Simulation summary

C4H4N6S4Zn (space group P212121) by r2SCAN+rVV10 => ratio of bulk modulus to shear modulus 1.71, longitudinal speed of sound 3.80 km/s, S-wave velocity V_S 2.18 km/s, average sound speed v_avg 2.42 km/s, Debye temp. 306 K, minimal lattice thermal conductivity (k_min) 0.82 W/(m K)
rutile germanium dioxide (space group P42/mnm) by r2SCAN shifted to the HSE06 gap => absorption threshold for vertical transitions at α = 1 μm⁻¹ 4.57 eV, calculated onset energy in excess of the band gap E_g 0.83 eV, absorption threshold for vertical transitions at α = 10 μm⁻¹ 6.10 eV, direct absorption coefficient at 589 nm 0.00 per μm, ideal solar conversion efficiency of a 0.5 micron thick PV cell without phonon-assisted absorption 0.0 %